DFT results

At the r2SCAN meta-GGA level, barium platinate (P6_3cm) shows a Pugh ratio (K/G) of 2.03, a longitudinal wave speed cL of 3.99 km s⁻¹, a shear-wave speed cs of 2.18 km s⁻¹, a Debye velocity of 2.43 km s⁻¹, a θD of 290 K and a κL,min of 0.75 W/(m·K).
According to r2SCAN meta-GGA, BaRhP (P213) (remark: metallic, and in good metals electrons carry most of the heat) has a Pugh ratio (K/G) of 2.87, a longitudinal wave speed cL of 4.44 km s⁻¹, a shear-wave speed cs of 2.16 km s⁻¹, a Debye velocity of 2.43 km s⁻¹, a θD of 255 K and a κL,min of 0.61 W/(m·K).
According to r2SCAN meta-GGA, Dy2Mn3Cu9P7 (P-6) (remark: metallic, and in good metals electrons carry most of the heat) has a Pugh ratio (K/G) of 2.04, a longitudinal wave speed cL of 5.26 km s⁻¹, a shear-wave speed cs of 2.86 km s⁻¹, a Debye velocity of 3.19 km s⁻¹, a θD of 394 K and a κL,min of 1.0 W/(m·K).
According to r²SCAN+rVV10, SrCuSbTe3 (P21/m) has a Pugh ratio (K/G) of 1.84, a longitudinal wave speed cL of 3.33 km s⁻¹, a shear-wave speed cs of 1.87 km s⁻¹, a Debye velocity of 2.08 km s⁻¹, a θD of 198 K and a κL,min of 0.40 W/(m·K).
According to r2SCAN meta-GGA, LiTl3Mo2O8 (P6_3mc) has a Pugh ratio (K/G) of 3.86, a longitudinal wave speed cL of 2.76 km s⁻¹, a shear-wave speed cs of 1.21 km s⁻¹, a Debye velocity of 1.37 km s⁻¹, a θD of 156 K and a κL,min of 0.43 W/(m·K).
According to r²SCAN+rVV10, C9H9NO3S (P-1) has a Pugh ratio (K/G) of 2.31, a longitudinal wave speed cL of 3.66 km s⁻¹, a shear-wave speed cs of 1.92 km s⁻¹, a Debye velocity of 2.15 km s⁻¹, a θD of 303 K and a κL,min of 0.94 W/(m·K).
According to r²SCAN+rVV10, ZnC2O4·4H2O (P3_121) has a Pugh ratio (K/G) of 3.74, a longitudinal wave speed cL of 3.60 km s⁻¹, a shear-wave speed cs of 1.60 km s⁻¹, a Debye velocity of 1.80 km s⁻¹, a θD of 255 K and a κL,min of 0.85 W/(m·K).
According to r2SCAN meta-GGA, Ba3ScIrO6 (R-3c) has a Pugh ratio (K/G) of 2.09, a longitudinal wave speed cL of 5.11 km s⁻¹, a shear-wave speed cs of 2.76 km s⁻¹, a Debye velocity of 3.08 km s⁻¹, a θD of 368 K and a κL,min of 0.95 W/(m·K).
According to r²SCAN+rVV10, AuGeSe3 (C2/m) (remark: metallic, and in good metals electrons carry most of the heat) has a Pugh ratio (K/G) of 2.62, a longitudinal wave speed cL of 2.59 km s⁻¹, a shear-wave speed cs of 1.30 km s⁻¹, a Debye velocity of 1.46 km s⁻¹, a θD of 148 K and a κL,min of 0.34 W/(m·K).
According to r2SCAN meta-GGA, NiPdZnIn (F-43m) (remark: metallic, and in good metals electrons carry most of the heat) has a Pugh ratio (K/G) of 6.59, a longitudinal wave speed cL of 4.25 km s⁻¹, a shear-wave speed cs of 1.51 km s⁻¹, a Debye velocity of 1.72 km s⁻¹, a θD of 209 K and a κL,min of 0.67 W/(m·K).
At the r2SCAN meta-GGA level, Hf3MnAl3Si2 (P-62m) (remark: metallic, and in good metals electrons carry most of the heat) shows a Pugh ratio (K/G) of 1.49, a longitudinal wave speed cL of 5.59 km s⁻¹, a shear-wave speed cs of 3.32 km s⁻¹, a Debye velocity of 3.68 km s⁻¹, a θD of 432 K and a κL,min of 1.1 W/(m·K).
According to r2SCAN meta-GGA, Cd2B2O5 (P-1) has a Pugh ratio (K/G) of 3.34, a longitudinal wave speed cL of 5.48 km s⁻¹, a shear-wave speed cs of 2.53 km s⁻¹, a Debye velocity of 2.85 km s⁻¹, a θD of 374 K and a κL,min of 1.1 W/(m·K).
At the r2SCAN meta-GGA level, CaSiTeO6 (P-31c) shows a Pugh ratio (K/G) of 1.82, a longitudinal wave speed cL of 7.03 km s⁻¹, a shear-wave speed cs of 3.96 km s⁻¹, a Debye velocity of 4.40 km s⁻¹, a θD of 576 K and a κL,min of 1.6 W/(m·K).
According to r2SCAN meta-GGA, La2Rh4InGa3 (P-4m2) (remark: metallic, and in good metals electrons carry most of the heat) has a Pugh ratio (K/G) of 4.06, a longitudinal wave speed cL of 4.32 km s⁻¹, a shear-wave speed cs of 1.86 km s⁻¹, a Debye velocity of 2.10 km s⁻¹, a θD of 232 K and a κL,min of 0.62 W/(m·K).
At the r2SCAN meta-GGA level, Hf6PdBi2 (P-62m) (remark: metallic, and in good metals electrons carry most of the heat) shows a Pugh ratio (K/G) of 2.00, a longitudinal wave speed cL of 3.91 km s⁻¹, a shear-wave speed cs of 2.14 km s⁻¹, a Debye velocity of 2.39 km s⁻¹, a θD of 254 K and a κL,min of 0.58 W/(m·K).
According to r2SCAN meta-GGA, Pd9Al2Sb (P4/mmm) (remark: metallic, and in good metals electrons carry most of the heat) has a Pugh ratio (K/G) of 3.26, a longitudinal wave speed cL of 4.87 km s⁻¹, a shear-wave speed cs of 2.27 km s⁻¹, a Debye velocity of 2.56 km s⁻¹, a θD of 309 K and a κL,min of 0.86 W/(m·K).
According to r2SCAN meta-GGA, Mn4SbAs3 (P-6m2) (remark: metallic, and in good metals electrons carry most of the heat) has a Pugh ratio (K/G) of 1.65, a longitudinal wave speed cL of 4.22 km s⁻¹, a shear-wave speed cs of 2.45 km s⁻¹, a Debye velocity of 2.71 km s⁻¹, a θD of 306 K and a κL,min of 0.73 W/(m·K).
According to r2SCAN meta-GGA, HfZrCo2 (Fm-3m) (remark: metallic, and in good metals electrons carry most of the heat) has a Pugh ratio (K/G) of 1.87, a longitudinal wave speed cL of 4.95 km s⁻¹, a shear-wave speed cs of 2.76 km s⁻¹, a Debye velocity of 3.08 km s⁻¹, a θD of 362 K and a κL,min of 0.91 W/(m·K).
According to r2SCAN meta-GGA, Sc2Ni3Si (R-3m) (remark: metallic, and in good metals electrons carry most of the heat) has a Pugh ratio (K/G) of 1.81, a longitudinal wave speed cL of 6.75 km s⁻¹, a shear-wave speed cs of 3.81 km s⁻¹, a Debye velocity of 4.23 km s⁻¹, a θD of 528 K and a κL,min of 1.4 W/(m·K).
According to r2SCAN meta-GGA, Cu2InGaSe4 (I-4) has a Pugh ratio (K/G) of 2.40, a longitudinal wave speed cL of 4.25 km s⁻¹, a shear-wave speed cs of 2.20 km s⁻¹, a Debye velocity of 2.46 km s⁻¹, a θD of 257 K and a κL,min of 0.59 W/(m·K).
According to r2SCAN meta-GGA, K3Ir2O6 (R-3) has a Pugh ratio (K/G) of 2.45, a longitudinal wave speed cL of 4.06 km s⁻¹, a shear-wave speed cs of 2.09 km s⁻¹, a Debye velocity of 2.34 km s⁻¹, a θD of 275 K and a κL,min of 0.71 W/(m·K).
According to r2SCAN meta-GGA, Sc3Ru5Si2 (P4/mbm) (remark: metallic, and in good metals electrons carry most of the heat) has a Pugh ratio (K/G) of 2.08, a longitudinal wave speed cL of 6.22 km s⁻¹, a shear-wave speed cs of 3.37 km s⁻¹, a Debye velocity of 3.76 km s⁻¹, a θD of 449 K and a κL,min of 1.2 W/(m·K).
According to r2SCAN meta-GGA, Ca2Cu5Zn4 (Fmmm) (remark: metallic, and in good metals electrons carry most of the heat) has a Pugh ratio (K/G) of 2.52, a longitudinal wave speed cL of 4.49 km s⁻¹, a shear-wave speed cs of 2.29 km s⁻¹, a Debye velocity of 2.56 km s⁻¹, a θD of 299 K and a κL,min of 0.77 W/(m·K).
According to r2SCAN meta-GGA, MnFeRuAs (F-43m) (remark: metallic, and in good metals electrons carry most of the heat) has a Pugh ratio (K/G) of 2.60, a longitudinal wave speed cL of 5.34 km s⁻¹, a shear-wave speed cs of 2.69 km s⁻¹, a Debye velocity of 3.02 km s⁻¹, a θD of 384 K and a κL,min of 1.1 W/(m·K).